{"formula": "H-covered 2×2 InN(0001) with adsorbed N adatoms", "case": "reaction Al(CH3)3(g) + H* → Al(CH3)2* + CH4(g) (exchange with a surface group; the molecule's C atom bonds to the surface group's H atom, and the rest of the molecule stays on the surface) at a surface N adatom, cell cross-section 1.30 nm² parallel to the surface", "xc": "RPBE//r2SCAN+rVV10", "remark": "not checked against measurements", "activation barrier (from an intermediate) [eV]": 1.72, "transition-state energy (relative to the separated reactants) [eV]": 0.22, "reverse barrier (from an intermediate) [eV]": 1.45}
{"formula": "fluorinated monoclinic HfO2(-111) surface at a F coverage of 18.3 nm⁻²", "case": "etch step HCl(g) → Cl (on 1 Hf) + H (on 1 O), with the surface's Hf-F and Hf-F formed, and O-Hf and Hf-F parted (HCl splitting its H-Cl bond, starting over Hf and O), simulation cell with a 1.31 nm² cross-section parallel to the surface", "xc": "ωB97M-V//r2SCAN+rVV10", "remark": "not checked against measurements; a higher saddle may lie on the way; the saddle covers only a later part of the step; the surface is metastable, as it has a lower form", "activation barrier (from the adsorbed state) [eV]": 1.09, "transition-state energy (relative to the separated reactants) [eV]": 0.72, "overall barrier (largest rise from any state to a later one) [eV]": 1.09}